amorphous SiO2 with 4.1 OH per nm², etch step (*O)3SiF + H2(g) → (*O)2SiHF + *OH (H2 breaking the Si-O back bond), at the Si that starts bonded to F at 1.58, O at 1.60, O at 1.61 and O at 1.63 Å, whose 1.63 Å bond breaks, 1.45 nm² cell by rev-vdW-DF2//r²SCAN+rVV10 (remark: r2SCAN+rVV10 missed its lab check on barriers; one patch of a glass that a learned potential made; one site of one small amorphous model; the reference surface relaxed to a lower form; the surface is metastable, as it has a lower form) => activation barrier (from the adsorbed state) 2.30 eV, transition-state energy (relative to the separated reactants) 2.23 eV, reverse barrier 2.13 eV
zinc-blende BP in F-43m, Ge on B's site, charge +1 by DFT (r2SCAN) => distance from Ge to P (the 4 nearest P) 2.21 Å, stretching force constant between Ge and P (the 4 nearest P) 14.5 eV/Å²
one added water molecule (whole or as two hydroxyls) in amorphous In-Ga-Zn oxide (In:Ga:Zn = 2:1:1), Fermi level at the conduction band minimum, against water vapour by DD-PBE0 (remark: a learned potential made the glass; not checked against measurements, and a related check on crystals missed; without dispersion) => standard deviation over sites beside voids of the formation energy (charge 0, as two hydroxyls) 0.29 eV, standard deviation over sites beside voids of the formation energy (charge 0, as a whole molecule) 0.44 eV
reaction of [ZrF3(OH)(H2O)4] with HF in water to give [ZrF4(H2O)4] and H2O by ωB97M-V/C-PCM//B3LYP-D4 with no outer waters (remark: not checked against measurements, and ωB97M-V/SMD's mean absolute error on binding constants is 8.1 log units) => log10 of the equilibrium constant at 25 °C 10.5